DFT results

## gaseous Sb(tBu)Cl2⁻, doublet, anion of: (tert-butyl)dichloroantimony
ωB97X-D3(BJ) results
distance from the antimony centre to a ligand carbon atom: 2.206 Å
distance from the antimony centre to a ligand chlorine atom: 2.609 Å
smallest angle between Sb–C and Sb–Cl bonds at the same Sb atom: 90 °
maximum bond angle θ(C-Sb-Cl): 91 °
chlorine–antimony–chlorine angle: 157 °